When TiIr2 (space group Cmmm) is calculated with r²SCAN, the elastic Debye temperature is 398.5 K. We ran PBEsol on Hf4NbWN6 (space group Amm2) and found that its elastic Debye temperature is 533.6 K. When Li2Ga2S3Te (space group C2) is calculated with PBEsol, the elastic Debye temperature is 274.5 K. We ran PBEsol on Ge6 V1 Zr2 (space group C222, No. 21) and found that its elastic Debye temperature is 459.9 K. When C2 Mg1 N4 Sn1 (space group R3̄m, No. 166) is calculated with r²SCAN, the elastic Debye temperature is 336.4 K. When Al4 As3 In1 Sb2 (space group I4̄m2, No. 119) is calculated with LDA, the elastic Debye temperature is 314.4 K. When Ba5 Bi2 O1 Se1 (space group P4/mmm, No. 123) is calculated with r²SCAN, the elastic Debye temperature is 186.4 K. When Cd3 Se3 Te1 Zn1 (space group Pmm2, No. 25) is calculated with r²SCAN, the elastic Debye temperature is 194.7 K. We ran PBEsol on Ge2 In1 Te3 (space group Immm, No. 71) and found that its elastic Debye temperature is 226.2 K. When B6 Cr1 Ta4 Zr1 (space group P2/m, No. 10) is calculated with PBEsol, the elastic Debye temperature is 542.1 K. When Co1 Fe1 Ge1 Ti1 (space group F4̄3m, No. 216) (same cell size and shape as CrFeCoGe) is calculated with r²SCAN, the elastic Debye temperature is 504.7 K. When Ag2 Cd1 Ge1 S3 Se1 (space group Cm, No. 8) is calculated with PBEsol, the elastic Debye temperature is 212.9 K. When Bi1 F6 In1 (space group R3̄, No. 148) is calculated with PBEsol (remark: doubtful: it relaxed to a cell whose proportions differ from the given one's by over 8%), the elastic Debye temperature is 194.3 K. When As1 In4 P2 Sb1 (space group Pmm2, No. 25) is calculated with PET-OMat-S (machine-learned potential), the elastic Debye temperature is 241.9 K. We ran r²SCAN on Si4 Ta1 Ti2 W4 Zr1 (space group Amm2, No. 38) (same cell size and shape as Hf₂ZrTaW₄Si₄) and found that its elastic Debye temperature is 416.6 K. When In1 Mn1 Si1 (space group Pnma, No. 62) is calculated with PBEsol, the elastic Debye temperature is 376.4 K.